rhombohedral AuInS2 (space group R-3m) | LDA | calculated smallest direct gap: 0.999 eV
tetragonal ScRuZn2 (space group I4/mmm) | r²SCAN | formation enthalpy: -0.44 eV/atom
monoclinic PtSeBr2 (space group P2_1/m) | rev-vdW-DF2 | directionally averaged hole effective mass (harmonic mean): 0.871 m0 | modulus of rigidity (Hill average): 12.13 GPa | Young's modulus (Voigt–Reuss–Hill average): 31.01 GPa | Poisson's ratio (Voigt–Reuss–Hill average): 0.278
HgSbP (space group Cm), +1.6% uniaxial strain along [010] | r2SCAN-L | near-Fermi-level density of states (DOS, window half-width ≈ 0.2 eV): 0.103 states/eV per atom
trigonal MgCo3Mn6O16 (space group P3m1) | r²SCAN (remark: not the ground state) | net magnetization: 1.04 μB per atom
rhombohedral PtZnF6 (space group R-3) | HSE | calculated band gap: 4.36 eV
monoclinic Ba3Ca3Se5S (space group Cm) | r2SCAN-L | formation enthalpy: -2.23 eV/atom
orthorhombic PdSbAs (space group Pmn2_1) | r²SCAN | near-Fermi-level density of states (DOS, window half-width ≈ 0.2 eV): 0.380 states/eV per atom
B2 YAu (space group Pm-3m) | GGA-PBEsol | incompressibility: 96 GPa
HfFeNiSi2 (space group I-4m2), -2.4% uniaxial strain along [001] | GGA-PBEsol | calculated band gap: 0.00 eV
GaAsS3Se (space group P1) | SevenNet-l3i5 (machine-learned potential) | lowest q = 0 optical phonon frequency ν_opt (minus sign if imaginary): 54.99 cm^-1
Ni2WCu (space group P4/mmm) | r²SCAN (remark: without LO-TO splitting) | highest-frequency Γ mode without LO–TO splitting: 272 cm^-1
tetragonal Hg2SnGeP4 (space group I-4), lattice fixed to that of Hg2SnSiP4 | HSE | calculated smallest direct gap: 0.771 eV
monoclinic Ni5Sn (space group C2/m) | GGA-PBEsol | incompressibility: 203 GPa
monoclinic AuSbO4 (space group C2/c) | PET-OMAD-S (machine-learned potential) (remark: without LO-TO splitting) | highest-frequency Γ mode without LO–TO splitting: 673 cm^-1
tetragonal IrSn2 (space group I4/mcm) | PET-OMat-S (machine-learned potential) | ΔE relative to Fm-3m: 73.42 meV atom⁻¹